DFT results

HSE06 on r2SCAN geometries gives the recoil ejection of F from the surface of pristine Si(100) in the p(2×2) buckled-dimer reconstruction after an uptake of 1.7 F atoms nm⁻² (kick along the outward normal to the F atom, which has 1 F-Si bond to the surface and is outermost, 1.18 nm² cell at 0 K) (remark: the same calculation in r2SCAN missed its lab check on differences between elements' cohesive energies) a ΔE for removal of neutral F to infinity (all atoms frozen) of 5.64 eV.
PBEsol on r2SCAN geometries gives the recoil ejection of O from the surface of rearranged form of amorphous SiO2 with OH (kick along the outward normal to the O atom, which has 2 O-Si bonds to the surface and lies 1.59 Å below the highest atom, 1.45 nm² cell at 0 K) (remark: not checked against measurements; a learned potential made the glass) a ΔE for removal of neutral O to infinity (all atoms frozen) of 9.51 eV.
r2SCAN+rVV10 on r2SCAN geometries gives the recoil ejection of F from the surface of dimerized Si$_{0.5}$Ge$_{0.5}$(100) (2×1) precovered with one H per dimer atom and loaded with an additional 1.6 HF per nm² (kick along the outward normal to the F atom, which has 1 F-Si bond to the surface and lies 0.23 Å below the highest atom, 1.22 nm² cell at 0 K) (remark: not checked against measurements) a ΔE for removal of neutral F to infinity (all atoms frozen) of 6.33 eV.